DFT results

r2SCAN+D3(BJ) run on hexagonal CaCdAsH (space group P63mc), uniaxial strain ∥ [11-20]: +1.5%, transverse dimensions constant finished: static permittivity = 15.6